Simulation summary

Zr3O [R-3c], at 300 K / r²SCAN / median free path of the heat carriers: 40 nm / thermal-conductivity-weighted median phonon group velocity: 2.7 km s⁻¹ / median relaxation time of heat-carrying phonons: 16 ps